DFT results

We ran r²SCAN on the (10-10) surface of Er3Rh2In3 in P-62m and found that its γ$_{surf}$ is 1.20 J/m^2.
When Ga$_{3}$O$_{7}$V in R3m is calculated with HSE06, the formation energy from the elements is -2.08 eV/atom.
We ran HSE06 on BrK$_{2}$N$_{3}$ in R$\bar{3}$m and found that its calculated VBM–CBM gap is 5.21 eV.
We ran r2SCAN+rVV10 on OY$_{3}$Zr(111) in Pm$\bar{3}$m and found that its γ$_{surf}$ is 1.32 J/m^2.